Calculated properties

PET-OMAD-S (machine-learned potential) gives trigonal MgSr<sub>2</sub>Se<sub>3</sub> (space group P-3m1, trigonal) an isotropic shear modulus μ (Hill approximation) of 27.81 GPa, a Young's modulus (Voigt–Reuss–Hill average) of 70.21 GPa, a C11 of 81.19 GPa, a C12 of 32.22 GPa, a C13 of 33.13 GPa and a C33 of 83.86 GPa. MACE-MPA-0 (machine-learned potential) gives orthorhombic NiTiSi<sub>4</sub> (space group F222, orthorhombic) an isotropic shear modulus μ (Hill approximation) of 54.42 GPa, a Young's modulus (Voigt–Reuss–Hill average) of 143.3 GPa, a Poisson's ratio (Voigt–Reuss–Hill average) of 0.317, a longitudinal wave velocity of the polycrystalline aggregate of 6.595 km s⁻¹, an aggregate shear-wave velocity V<sub>S</sub> of 3.416 km s⁻¹ and an elastic-constant Debye temperature T<sub>D</sub> of 484.3 K. PET-OMat-S (machine-learned potential) gives orthorhombic Cr<sub>2</sub>N (space group Pbcn, orthorhombic) an isotropic shear modulus μ (Hill approximation) of 102.9 GPa, a Young's modulus (Voigt–Reuss–Hill average) of 271.3 GPa, a Poisson's ratio (Voigt–Reuss–Hill average) of 0.318, a longitudinal wave velocity of the polycrystalline aggregate of 7.536 km s⁻¹, an aggregate shear-wave velocity V<sub>S</sub> of 3.891 km s⁻¹ and an elastic-constant Debye temperature T<sub>D</sub> of 610.1 K. Experimentally, Cr2N (hexagonal, P-31m) has a Young's modulus of 313.8 GPa. DFT (r2SCAN) predicts that tetragonal Al<sub>3</sub>Fe<sub>2</sub> (space group I4/mmm, tetragonal) has an isotropic shear modulus μ (Hill approximation) of 106.6 GPa, a Young's modulus (Voigt–Reuss–Hill average) of 217.2 GPa, a C11 of 263.1 GPa, a C12 of 160.0 GPa, a C13 of -20.20 GPa and a C33 of 91.68 GPa. SG4 predicts that Zn4O3Te (space group I-42m) has an isotropic shear modulus μ (Hill approximation) of 27.36 GPa, a Young's modulus (Voigt–Reuss–Hill average) of 75.35 GPa, a C11 of 148.7 GPa, a C12 of 97.06 GPa, a C13 of 93.46 GPa and a C33 of 97.28 GPa. SevenNet-l3i5 (machine-learned potential) gives orthorhombic BiSr<sub>2</sub>TlO<sub>5</sub> (space group Immm, orthorhombic) an isotropic shear modulus μ (Hill approximation) of 34.81 GPa, a Young's modulus (Voigt–Reuss–Hill average) of 90.97 GPa, a Poisson's ratio (Voigt–Reuss–Hill average) of 0.307, a longitudinal wave velocity of the polycrystalline aggregate of 4.241 km s⁻¹, an aggregate shear-wave velocity V<sub>S</sub> of 2.240 km s⁻¹ and an elastic-constant Debye temperature T<sub>D</sub> of 285.6 K. DFT (PBEsol) gives rhombohedral AlLaH<sub>6</sub> (space group R-3m, rhombohedral) an isotropic shear modulus μ (Hill approximation) of 25.71 GPa, a Young's modulus (Voigt–Reuss–Hill average) of 67.83 GPa, a C11 of 163.9 GPa, a C12 of 29.91 GPa, a C13 of 28.76 GPa and a C33 of 84.98 GPa. PET-OMat-S (machine-learned potential) predicts that monoclinic Pb<sub>3</sub>MgS<sub>4</sub> (space group C2/m, monoclinic) has an isotropic shear modulus μ (Hill approximation) of 27.02 GPa, a Young's modulus (Voigt–Reuss–Hill average) of 68.38 GPa, a Poisson's ratio (Voigt–Reuss–Hill average) of 0.265, a longitudinal wave velocity of the polycrystalline aggregate of 3.616 km s⁻¹, an aggregate shear-wave velocity V<sub>S</sub> of 2.044 km s⁻¹ and an elastic-constant Debye temperature T<sub>D</sub> of 232.0 K. PET-MAD-S 1.6 (machine-learned potential) gives MoIr3Al2 (space group P4/mmm) an isotropic shear modulus μ (Hill approximation) of 131.8 GPa, a Young's modulus (Voigt–Reuss–Hill average) of 330.6 GPa, a C11 of 425.9 GPa, a C12 of 81.67 GPa, a C13 of 176.5 GPa and a C33 of 296.4 GPa. SevenNet-l3i5 (machine-learned potential) predicts that tetragonal ZrRuSr<sub>2</sub>O<sub>6</sub> (space group P4/mmm, tetragonal) has an isotropic shear modulus μ (Hill approximation) of 79.68 GPa, a Young's modulus (Voigt–Reuss–Hill average) of 205.2 GPa, a C11 of 328.1 GPa, a C12 of 94.03 GPa, a C13 of 78.09 GPa and a C33 of 296.3 GPa. SevenNet-l3i5 (machine-learned potential) predicts that rhombohedral Hg<sub>2</sub>Cd<sub>5</sub>S<sub>7</sub> (space group R3m, rhombohedral) has an isotropic shear modulus μ (Hill approximation) of 15.12 GPa, a Young's modulus (Voigt–Reuss–Hill average) of 41.39 GPa, a C11 of 77.14 GPa, a C12 of 42.51 GPa, a C13 of 37.75 GPa and a C33 of 80.97 GPa. PET-OMAD-S (machine-learned potential) predicts that orthorhombic ordered Mg<sub>0.5</sub>Zn<sub>0.5</sub>Se (space group Pmc2<sub>1</sub>, orthorhombic) has an isotropic shear modulus μ (Hill approximation) of 18.17 GPa, a Young's modulus (Voigt–Reuss–Hill average) of 48.94 GPa, a Poisson's ratio (Voigt–Reuss–Hill average) of 0.347, a longitudinal wave velocity of the polycrystalline aggregate of 4.278 km s⁻¹, an aggregate shear-wave velocity V<sub>S</sub> of 2.070 km s⁻¹ and an elastic-constant Debye temperature T<sub>D</sub> of 239.3 K. MACE-MPA-0 (machine-learned potential) predicts that tetragonal NiPt<sub>2</sub>Ta (space group I-4m2, tetragonal) has an isotropic shear modulus μ (Hill approximation) of 103.0 GPa, a Young's modulus (Voigt–Reuss–Hill average) of 274.0 GPa, a total energy with respect to the Pmmn structure of 64.86 meV per atom, a Poisson's ratio (Voigt–Reuss–Hill average) of 0.329, a longitudinal wave velocity of the polycrystalline aggregate of 4.803 km s⁻¹ and an aggregate shear-wave velocity V<sub>S</sub> of 2.423 km s⁻¹. MACE-MPA-0+D3(BJ) (machine-learned potential) predicts that NdHI2 (space group R3m) (remark: not the ground state) has an isotropic shear modulus μ (Hill approximation) of 14.04 GPa, a Young's modulus (Voigt–Reuss–Hill average) of 34.04 GPa, a C11 of 78.88 GPa, a C12 of 18.09 GPa, a C13 of 1.25 GPa and a C33 of 20.77 GPa. PET-OMat-S (machine-learned potential) gives MgHgSe2 (space group P-4m2) an isotropic shear modulus μ (Hill approximation) of 15.16 GPa, a Young's modulus (Voigt–Reuss–Hill average) of 40.66 GPa, a C11 of 67.90 GPa, a C12 of 24.68 GPa, a C13 of 36.72 GPa and a C33 of 51.66 GPa. PET-OMat-S (machine-learned potential) predicts that orthorhombic CeBaGe<sub>2</sub> (space group Cmcm, orthorhombic) has an isotropic shear modulus μ (Hill approximation) of 24.63 GPa, a Young's modulus (Voigt–Reuss–Hill average) of 60.91 GPa, a Poisson's ratio (Voigt–Reuss–Hill average) of 0.236, a longitudinal wave velocity of the polycrystalline aggregate of 3.468 km s⁻¹, an aggregate shear-wave velocity V<sub>S</sub> of 2.038 km s⁻¹ and an elastic-constant Debye temperature T<sub>D</sub> of 217.4 K. MACE-MPA-0+D3(BJ) (machine-learned potential) predicts that YScGe2O7 (space group C2) has an isotropic shear modulus μ (Hill approximation) of 42.10 GPa, a Young's modulus (Voigt–Reuss–Hill average) of 114.0 GPa, a Poisson's ratio (Voigt–Reuss–Hill average) of 0.354, a longitudinal wave velocity of the polycrystalline aggregate of 6.479 km s⁻¹, an aggregate shear-wave velocity V<sub>S</sub> of 3.077 km s⁻¹ and an elastic-constant Debye temperature T<sub>D</sub> of 435.2 K. PET-OMAD-S (machine-learned potential) predicts that Ga3Al3P4Sb2 (space group P3m1) has an isotropic shear modulus μ (Hill approximation) of 33.06 GPa, a Young's modulus (Voigt–Reuss–Hill average) of 85.09 GPa, a C11 of 111.0 GPa, a C12 of 45.85 GPa, a C13 of 37.41 GPa and a C33 of 136.6 GPa. GAM gives Ag2CdSiSSe3 (space group Cm) an isotropic shear modulus μ (Hill approximation) of 15.02 GPa, a Young's modulus (Voigt–Reuss–Hill average) of 40.02 GPa, a Poisson's ratio (Voigt–Reuss–Hill average) of 0.332, a longitudinal wave velocity of the polycrystalline aggregate of 3.528 km s⁻¹ and an aggregate shear-wave velocity V<sub>S</sub> of 1.769 km s⁻¹. vdW-DF2 predicts that tetragonal GeCO<sub>4</sub> (space group I-4, tetragonal) has an isotropic shear modulus μ (Hill approximation) of 36.07 GPa, a Young's modulus (Voigt–Reuss–Hill average) of 90.45 GPa, a C11 of 109.8 GPa, a C12 of 10.45 GPa and a C13 of 55.71 GPa. DFT (PBEsol) gives rhombohedral OsCsF<sub>6</sub> (space group R-3m, rhombohedral) an isotropic shear modulus μ (Hill approximation) of 5.94 GPa, a Young's modulus (Voigt–Reuss–Hill average) of 15.72 GPa, a C11 of 28.87 GPa, a C12 of 11.77 GPa, a C13 of 5.86 GPa and a C33 of 28.75 GPa. PET-MAD-S 1.6 (machine-learned potential) predicts that Ga4N2PSb (space group Amm2) has an isotropic shear modulus μ (Hill approximation) of 45.98 GPa, a Young's modulus (Voigt–Reuss–Hill average) of 118.9 GPa, a Poisson's ratio (Voigt–Reuss–Hill average) of 0.293, a longitudinal wave velocity of the polycrystalline aggregate of 5.308 km s⁻¹, an aggregate shear-wave velocity V<sub>S</sub> of 2.874 km s⁻¹ and an elastic-constant Debye temperature T<sub>D</sub> of 370.4 K. rVV10 gives hexagonal ZrSe<sub>2</sub> (space group P6<sub>3</sub>mc, hexagonal) an isotropic shear modulus μ (Hill approximation) of 18.36 GPa, a Young's modulus (Voigt–Reuss–Hill average) of 46.81 GPa, a C11 of 105.3 GPa, a C12 of 24.19 GPa and a C13 of 11.90 GPa. SevenNet-l3i5 (machine-learned potential) gives monoclinic Lu<sub>2</sub>SSe<sub>2</sub> (space group C2, monoclinic) an isotropic shear modulus μ (Hill approximation) of 26.07 GPa, a Young's modulus (Voigt–Reuss–Hill average) of 65.54 GPa, a maximum zone-centre vibrational frequency of the computational cell of 258.9 cm^-1, an energy relative to the Immm ordering of -3.439 meV per atom, a Poisson's ratio (Voigt–Reuss–Hill average) of 0.257 and a longitudinal wave velocity of the polycrystalline aggregate of 3.438 km s⁻¹. SevenNet-0 (machine-learned potential) predicts that tetragonal GaCoFe (space group I4mm, tetragonal) (remark: doubtful: it relaxed to a cell whose proportions differ from the given one's by over 8%) has an isotropic shear modulus μ (Hill approximation) of 37.56 GPa, a Young's modulus (Voigt–Reuss–Hill average) of 103.7 GPa, a C11 of 164.1 GPa, a C12 of 145.9 GPa, a C13 of 124.1 GPa and a C33 of 177.3 GPa. MACE-MPA-0 (machine-learned potential) gives orthorhombic CdLi<sub>2</sub>SiS<sub>2</sub>Se<sub>2</sub> (space group Fmm2, orthorhombic) an isotropic shear modulus μ (Hill approximation) of 17.09 GPa, a Young's modulus (Voigt–Reuss–Hill average) of 44.16 GPa, a Poisson's ratio (Voigt–Reuss–Hill average) of 0.292, a longitudinal wave velocity of the polycrystalline aggregate of 4.117 km s⁻¹, an aggregate shear-wave velocity V<sub>S</sub> of 2.232 km s⁻¹ and an elastic-constant Debye temperature T<sub>D</sub> of 261.6 K. PET-MAD-S 1.6 (machine-learned potential) gives cubic ZnTa<sub>3</sub> (space group Pm-3n, cubic) an isotropic shear modulus μ (Hill approximation) of 59.59 GPa, a Young's modulus (Voigt–Reuss–Hill average) of 158.9 GPa, a C11 of 289.4 GPa, a C12 of 93.86 GPa, a C44 of 42.27 GPa and a Poisson's ratio (Voigt–Reuss–Hill average) of 0.334. PET-OMat-S (machine-learned potential) gives cubic Be<sub>3</sub>MgTe<sub>4</sub> (space group P-43m, cubic) an isotropic shear modulus μ (Hill approximation) of 25.41 GPa, a Young's modulus (Voigt–Reuss–Hill average) of 64.72 GPa, a C11 of 72.75 GPa, a C12 of 35.08 GPa, a C44 of 31.05 GPa and a Poisson's ratio (Voigt–Reuss–Hill average) of 0.274. MACE-MPA-0 (machine-learned potential) predicts that trigonal Cu<sub>5</sub>NiRh<sub>4</sub> (space group P3m1, trigonal) has an isotropic shear modulus μ (Hill approximation) of 69.48 GPa, a Young's modulus (Voigt–Reuss–Hill average) of 184.2 GPa, a C11 of 292.3 GPa, a C12 of 148.4 GPa, a C13 of 105.0 GPa and a C33 of 286.2 GPa. EAM (force field) gives AuCu2Ag (space group P4/mmm) an isotropic shear modulus μ (Hill approximation) of 28.21 GPa, a Young's modulus (Voigt–Reuss–Hill average) of 78.74 GPa, a C11 of 174.4 GPa, a C12 of 101.5 GPa, a C13 of 123.3 GPa and a C33 of 122.1 GPa. EAM (force field) predicts that tetragonal AgNiPd<sub>6</sub> (space group P4/mmm, tetragonal) has an isotropic shear modulus μ (Hill approximation) of 46.31 GPa, a Young's modulus (Voigt–Reuss–Hill average) of 127.7 GPa, a C11 of 212.6 GPa, a C12 of 161.8 GPa, a C13 of 157.7 GPa and a C33 of 207.5 GPa. PET-OMat-S (machine-learned potential) predicts that rhombohedral Cd<sub>3</sub>Mg<sub>2</sub>S<sub>3</sub>Se<sub>2</sub> (space group R3m, rhombohedral) has an isotropic shear modulus μ (Hill approximation) of 17.29 GPa, a Young's modulus (Voigt–Reuss–Hill average) of 46.45 GPa, a C11 of 76.39 GPa, a C12 of 37.75 GPa, a C13 of 32.80 GPa and a C33 of 85.02 GPa.